Computed values

According to r²SCAN, Ni$_4$As$_3$Se$_5$ in R3 has an average atomic basin volume of nickel from Bader analysis of 11.5 Å3, an average atomic basin volume of arsenic from Bader analysis of 18.5 Å3 and an average atomic basin volume of selenium from Bader analysis of 20.4 Å3.
At the r²SCAN level, SrPd$_2$Al$_5$ in Immm shows an average atomic basin volume of strontium from Bader analysis of 19.0 Å3, an average atomic basin volume of palladium from Bader analysis of 34.3 Å3 and an average atomic basin volume of aluminum from Bader analysis of 12.7 Å3.
According to r²SCAN, Mg$_3$Rh$_4$Bi in R-3m has an average atomic basin volume of magnesium from Bader analysis of 5.3 Å3, an average atomic basin volume of rhodium from Bader analysis of 22.7 Å3 and an average atomic basin volume of bismuth from Bader analysis of 18.9 Å3.
At the r²SCAN level, V2Ir5Pt in Amm2 shows an average atomic basin volume of vanadium from Bader analysis of 8.5 Å3, an average atomic basin volume of iridium from Bader analysis of 15.7 Å3 and an average atomic basin volume of platinum from Bader analysis of 15.9 Å3.
According to r²SCAN, ScNi2Zn2 in C2/m has an average atomic basin volume of scandium from Bader analysis of 10.2 Å3, an average atomic basin volume of nickel from Bader analysis of 14.7 Å3 and an average atomic basin volume of zinc from Bader analysis of 14.3 Å3.
At the r²SCAN level, Na$_2$Hg$_2$IrO$_6$ in C2/m shows an average atomic basin volume of sodium from Bader analysis of 8.1 Å3, an average atomic basin volume of mercury from Bader analysis of 23.6 Å3, an average atomic basin volume of iridium from Bader analysis of 10.8 Å3 and an average atomic basin volume of oxygen from Bader analysis of 15.1 Å3.
According to r²SCAN, Zr$_4$NbPd$_3$ in P4/mmm has an average atomic basin volume of zirconium from Bader analysis of 15.4 Å3, an average atomic basin volume of niobium from Bader analysis of 22.3 Å3 and an average atomic basin volume of palladium from Bader analysis of 22.6 Å3.
According to r2SCAN+rVV10, C16H12BrMnN2O3S in P-1 has an average atomic basin volume of nitrogen from Bader analysis of 12.0 Å3, an average atomic basin volume of hydrogen from Bader analysis of 6.4 Å3, an average atomic basin volume of manganese from Bader analysis of 8.3 Å3, an average atomic basin volume of carbon from Bader analysis of 10.4 Å3, an average atomic basin volume of oxygen from Bader analysis of 20.6 Å3 and an average atomic basin volume of sulfur from Bader analysis of 25.0 Å3.
At the r²SCAN level, Sr$_2$ZnSnS$_5$ in Cmc2$_1$ shows an average atomic basin volume of strontium from Bader analysis of 18.8 Å3, an average atomic basin volume of zinc from Bader analysis of 13.1 Å3, an average atomic basin volume of tin from Bader analysis of 15.1 Å3 and an average atomic basin volume of sulfur from Bader analysis of 28.8 Å3.
According to r²SCAN, Ho$_3$WB$_7$ in Cmcm has an average atomic basin volume of holmium from Bader analysis of 14.3 Å3, an average atomic basin volume of tungsten from Bader analysis of 13.6 Å3 and an average atomic basin volume of boron from Bader analysis of 10.4 Å3.
According to r²SCAN, Ca$_4$SiP in P4/mmm has an average atomic basin volume of calcium from Bader analysis of 16.6 Å3, an average atomic basin volume of silicon from Bader analysis of 56.5 Å3 and an average atomic basin volume of phosphorus from Bader analysis of 47.3 Å3.
At the r²SCAN level, ZnO in I4/m shows an average atomic basin volume of zinc from Bader analysis of 11.9 Å3 and an average atomic basin volume of oxygen from Bader analysis of 15.0 Å3.